At the DFT (r2SCAN) level, the (100) surface of NaLiPtSn (No. 216) (remark: perhaps lowered by a distortion) shows a surface energy of 0.5 J/m². According to DFT (r2SCAN), the (100) surface of Sc3PdO (No. 221) has a surface energy of 1.2 J/m². At the r2SCAN+rVV10 level, the (112) surface of LaSb2 (No. 139) shows a surface energy of 0.7 J/m². At the DFT (r2SCAN) level, the (0001) surface of hexagonal Ti5Si3 shows a surface energy of 2.1 J/m². At the DFT (r2SCAN) level, the (100) surface of BaNi2Ga3 (No. 63) (ISPIN = 1) shows a surface energy of 1.0 J/m². According to r2SCAN+rVV10, the (001) surface of CsTiPt5Pb2 (No. 123) (alternative termination) has a surface energy of 0.7 J/m². At the r2SCAN+rVV10 level, the (10-1) surface of AcPtSn (No. 14) shows a surface energy of 0.9 J/m². At the DFT (r2SCAN) level, the (100) surface of Cs4Zr6SbTe11 (No. 6) shows a surface energy of 0.2 J/m². According to DFT (r2SCAN), the (001) surface of CoAl3O6 (Pc) (no spin) (remark: may be polar) has a surface energy of 2.0 J/m². According to r2SCAN+rVV10, the (110) surface of Sc2OsZn (No. 225) has a surface energy of 1.9 J/m². According to r2SCAN+rVV10, the (110) surface of YAuSb (No. 216) has a surface energy of 0.6 J/m². According to DFT-PBE, the (001) surface of PtBe (No. 63) has a surface energy of 1.6 J/m². At the DFT (r2SCAN) level, the (211) surface of B2 MgAu (Pm-3m) shows a surface energy of 1.0 J/m². According to r2SCAN+rVV10, the (0001) surface of BiTeCl (No. 186) has a surface energy of 0.1 J/m². At the r2SCAN+rVV10 level, the (010) surface of WSi2O7 (No. 3) (remark: may be polar) shows a surface energy of 0.4 J/m². At the DFT (r2SCAN) level, the (102) surface of B4AsP3 (No. 121) shows a surface energy of 1.9 J/m². At the DFT-PBE level, the (0001) surface of Nb3S7 (No. 174) shows a surface energy of 0.0 J/m². According to r2SCAN+rVV10, the (101) surface of K2NiF4-type Ba2PbO4 has a surface energy of 1.0 J/m². According to r2SCAN+rVV10, the (110) surface of zinc blende GeSi has a surface energy of 1.6 J/m². According to DFT-PBE, the (110) surface of Ba7Bi3O2 (No. 139) has a surface energy of 0.4 J/m². At the DFT-PBE level, the (0001) surface of AuTaS2 (No. 187) shows a surface energy of 0.7 J/m². At the DFT (r2SCAN) level, the (210) surface of Ca3IrO (No. 221) shows a surface energy of 0.9 J/m². According to r2SCAN+rVV10, the (001) surface of CsSrAl5Ge (P4/nmm) has a surface energy of 0.1 J/m². At the r2SCAN+rVV10 level, the (021) surface of MgHF (No. 31) shows a surface energy of 0.8 J/m².